Calculated properties

diamond cubic Si in Fd-3m, Al on Si's site next to a vacancy of Si, charge -1, spin 1, about D3d symmetry, nucleus: Si with 4 Si at 2.36 to 2.39 Å, 4.0 Å from the atom with the most spin, mean of 6 alike
functional: PBEsol on HSE06 geometries
remark: the ground state is unsure
net spin on the atom (in its Voronoi cell): 0.011 electrons